DFT results

NbCd$_{2}$Ag in P4/mmm was studied in DFT (PBEsol), where its cell volume per atom equals 18.1 Å³ per atom.
Within MS-PBEl, CaPbTe2 in P4/mmm is found to have a cell volume per atom of 34.1 Å³ per atom.